Computed values

Sr2As in Pnnm | r²SCAN+rVV10 | enthalpy of formation -1.05 eV atom⁻¹
K3Ag2CeCl9 in P-3m1, #164 | r²SCAN+rVV10 | enthalpy of formation -1.84 eV atom⁻¹
Pd3Ag4Au2 in C2/m, #12 | r2SCAN | enthalpy of formation -0.10 eV atom⁻¹
Ca2Mn2Ge2N in C2/m, #12 | r2SCAN | enthalpy of formation -0.73 eV atom⁻¹
Ta8Nb21 in I4/m, #87 | r2SCAN | enthalpy of formation 0.00 eV atom⁻¹
RbK2UBr6 in R3 | r²SCAN+U | enthalpy of formation -1.92 eV atom⁻¹
Ba2InCrTe5 in Cmc21, #36 | r²SCAN+rVV10 | enthalpy of formation -1.14 eV atom⁻¹
ScPd2Al4 in Pnma, #62 | r2SCAN | enthalpy of formation -0.74 eV atom⁻¹
La5Au in P4/mmm, #123 | r2SCAN | enthalpy of formation -0.30 eV atom⁻¹
Ta in P63/mmc | r2SCAN | enthalpy of formation 0.09 eV atom⁻¹
BaLa2IrO6(O2) in P2/m, #10 | r2SCAN | enthalpy of formation -2.37 eV atom⁻¹
Zr4AgIn in Cmmm | r2SCAN | enthalpy of formation -0.17 eV atom⁻¹
TlTiF4 in C2/c | r²SCAN+U | enthalpy of formation -3.15 eV atom⁻¹
BaMgZnBi2 in P3m1 | r²SCAN+rVV10 | enthalpy of formation -0.61 eV atom⁻¹
MgZr2Ta in Pmmm, #47 | r2SCAN | enthalpy of formation 0.10 eV atom⁻¹
KAlF4 in P4/mmm, #123 | r2SCAN | enthalpy of formation -3.64 eV atom⁻¹